Simulation summary

Q: What does LAK on r2SCAN geometries give for an O atom (bonded to 1 In and 2 Ga; 3.31 Å from the defect) at interstitial H (charge -1; as a hydroxyl; nearest metals In at 2.3 Å, Ga at 2.5 Å, Ga at 2.6 Å, Ga at 2.7 Å and Zn at 3.0 Å) in amorphous multicomponent oxide with In, Ga and Zn cations in a mole ratio of 2:3:1 (remark: such values missed their lab check; a learned potential made the glass; metals trap two of the electrons, and in HSE06 such forms are almost never as stable as charge +1; includes a lasting rearrangement of the glass)?
A: The C_Q(¹⁷O) is 5.44 MHz.

Task: estimate the CCSD(T)//ωB97X-D3(BJ) result for the gas-phase ligand-exchange reaction RuH(O)F<sub>3</sub> + SiH<sub>4</sub> → RuH<sub>2</sub>(O)F<sub>2</sub> + SiH<sub>3</sub>F (remark: not checked against measurements; a species has a lower, rearranged form).
Answer: enthalpy of reaction at 298 K -167.7 kJ mol⁻¹

Q: What does r2SCAN+rVV10 give for one He atom in amorphous In2O3 (at one cell's lowest site, centred 2.16 Å from the nearest atom of the undisturbed glass, closest contact He to O 2.27 Å) (remark: not checked against measurements; a learned potential made the glass)?
A: The ΔE<sub>sol</sub> (free gas → dissolved state, negative if exothermic) is 0.45 eV and the ZPE correction to the solution energy is 0.06 eV.

Task: estimate the rev-vdW-DF2 result for the band of the Si-H stretch of SiH bonded to three Si (2 modes per cell) at the reacting site after the step B2H6(g) → BH3* + BH3(g) (at two neighbouring top atoms (bare Si and bare Si)) on Si(111) slab with H atoms on the remaining surface sites (1.2 nm² surface cell) (remark: not checked against measurements; the product may have lower forms).
Answer: absolute IR intensity A per cell (E-field perpendicular to the surface) 9.4 km/mol

Task: estimate the HSE06 result for Al replacing Ga complexed with Be replacing Ga in wurtzite gallium(III) nitride (charge 0, spin 1/2, about Cs symmetry, nucleus: Ga with 4 N at 1.94 to 1.95 Å, 4.36 Å from the atom with the most spin, mean of 2 alike) (remark: the isotropic part lacks core polarization).
Answer: principal value of A(⁶⁹Ga) closest to zero -4.06 MHz, gallium-69 hyperfine parameter along the principal axis of second-strongest coupling -6.14 MHz and largest-magnitude principal value of the ⁶⁹Ga hyperfine tensor -6.49 MHz

Task: estimate the ωB97M-V//ωB97X-D3(BJ) result for the gas-phase dissociative ionization e⁻ + MnCp(CO)2(PF3) → Mn(CO)2(PF3) + Cp⁺ + 2 e⁻ (remark: not checked against measurements; the double hybrid and the other functionals disagree).
Answer: thermochemical threshold at 0 K 13.09 eV

Q: What does r2SCAN ΔSCF give for an O atom (of a hydroxyl; neighbours Ga at 1.85 Å (which has 4 O), Zn at 1.93 Å (4 O); H at 1.012 Å; 1.01 Å from the defect) at interstitial H (charge -1; as a hydroxyl; nearest metals Ga at 2.2 Å, Ga at 2.5 Å, Zn at 2.6 Å, Zn at 2.6 Å and Zn at 2.9 Å) in amorphous Ga-Zn oxide (Ga:Zn = 1:5) (remark: a learned potential made the glass; it may ionize in a larger cell; metals trap two of the electrons, and in HSE06 such forms are almost never as stable as charge +1; without the cell's charged background, about 0.2 eV higher per unit of positive charge)?
A: The core-electron binding energy shift ΔCEBE of O 1s from the O mean in the defect-free film is 1.11 eV.

Q: What does PBEsol give for Mg substituting for Ir at the Σ5 (310)[001] symmetric tilt grain boundary in CsCl-type IrAl (one solute atom per 0.85 nm²) (remark: not checked against measurements)?
A: The ΔW<sub>sep</sub> per solute atom (Rice-Wang), solute at the most stable site of either fracture surface, negative for embrittlement is -1.45 eV.

Task: estimate the r2SCAN with HSE06 band edges + a polaron self-interaction correction result for Ca replacing Al in alpha-aluminum trifluoride (remark: such peaks were too low in GaN; this method missed its lab check on levels).
Answer: PL band maximum ħω_max for radiative capture of a CBM electron in charge state 0 4.99 eV

Task: estimate the RPBE ΔSCF on r2SCAN+rVV10 geometries result for a surface Pt atom (bonded to 9 Pt, and to O of the adsorbate; 1.1 Å below the adsorbate-free surface's top heavy atom) beside reacted acetic acid (split into C2H3O (on O and Pt) and OH (on Pt)) on Pt(111)-(2×2)-O (θ = 1/4, fcc sites) (coverage 0.94 × 10¹⁴ cm⁻²) (remark: other products may be lower).
Answer: Pt 4f7/2 core-level binding energy (CLBE, Fermi-level reference, aligned to one measured peak) 71.52 eV and Pt 4f7/2 binding energy shift relative to the substrate peak 0.45 eV

Q: What does r2SCAN with half a core hole give for an O atom (of a hydroxyl; neighbours Ga at 2.15 Å (which has 5 O), In at 2.16 Å (5 O), In at 2.35 Å (6 O); H at 0.979 Å; 0.98 Å from the defect) at interstitial H (charge +1; as a hydroxyl; nearest metals Ga at 2.5 Å, In at 2.6 Å, In at 2.9 Å, Ga at 3.1 Å and Ga at 3.2 Å) in indium gallium oxide (amorphous, 1 In per 1 Ga) (spectral broadening 1 eV, measured ZnO peak used as the energy calibration standard) (remark: such values missed their lab check; a learned potential made the glass)?
A: The O K-edge absorption onset at a cross section of 0.25 Mb is 533.56 eV, the O K-edge XAS centroid (528–548 eV) is 539.87 eV, the 1st peak energy in O K-XANES (of 3 peaks) is 535.1 eV, the energy of the 2nd of 3 maxima in the oxygen K-edge X-ray absorption spectrum is 537.5 eV and the hν at O K-edge XAS peak 3 of 3 is 540.1 eV.

Q: What does TASK on r2SCAN+rVV10 geometries give for a shorted capacitor of polar (Pca21) Hf0.5Zr0.5O2 (111) between Pt(111) electrodes (6 cation planes thick, ordered alloy, fcc Pt strained to fit the film, abrupt single-domain model, polarization counted from cubic fluorite, with Al in place of all the outermost cations and 1/2 O removed for each outermost cation at its top interface, polarized toward the top interface) (remark: not checked against measurements; an electrode reconstructed)?
A: The through-thickness electric field in the film (positive along P, negative against it) is 3.6 MV/cm.

Q: What does RPBE on rescaled rev-vdW-DF2 geometries give for migration of the F atom deeper into ScSi at its Sc-terminated (010) surface (c < a < b axes, F loading 10.3 atoms/nm² (6 per cell), one atom—the most weakly bound—going from its preferred surface site to its preferred site ≤ 2.15 Å deep, rest of the layer on the surface) (remark: not checked against measurements; the saddle leads to a state with another adatom moved)?
A: The overall electronic energy barrier (w/o ZPVE) is 1.03 eV.

Q: What does r2SCAN-D4/SMD//B3LYP-D4 give for Ga–N bond cleavage in GaCl<sub>2</sub>(H<sub>2</sub>O)-NHGa(OH)<sub>2</sub>(H<sub>2</sub>O) (a cluster model of GaN) by HF in aqueous solution (extra explicit waters: 3, etchant: 1 M, path: new group binds to the metal first) (remark: this method missed its lab check; the change with temperature is unreliable; the metal has fewer neighbors than in many solids, so may react far more easily than its film; the metal may hold too few waters; ωB97M-V's barriers on metals are below measured ones; forms with a further bridge, which can be much lower, were left out)?
A: The log10 of the pseudo-first-order Eyring rate constant per bond in s⁻¹ at 80 °C and 1 mol/L etchant is 4.1.

Task: estimate the HSE06 on r2SCAN geometries result for an O atom (bonded to 1 In and 2 Ga; 2.92 Å from the defect) at interstitial H (charge -1; as H on metal; nearest metals Ga at 1.5 Å, Ga at 3.0 Å, Ga at 3.0 Å, Ga at 3.2 Å and Ga at 3.3 Å) in indium gallium oxide (amorphous, 1 In per 5 Ga) (remark: such values missed their lab check; a learned potential made the glass; usually not the lowest form at this charge).
Answer: C_Q(¹⁷O) 4.76 MHz

Q: What does HSE06 give for near-interfacial oxygen vacancy in the Al<sub>2</sub>O<sub>3</sub>/GaN(0001) system (Al<sub>2</sub>O<sub>3</sub>/GaN interface #1 (Ga-polar, (0001)), 4.8 Å on the amorphous Al<sub>2</sub>O<sub>3</sub> side) (remark: one site in one model; a metastable level; a lower state of another sort isn't counted; a lower structure may be missing; this method missed its lab check)?
A: The thermodynamic charge transition level ε(+2/+1) referenced to the GaN valence band maximum is 2.52 eV.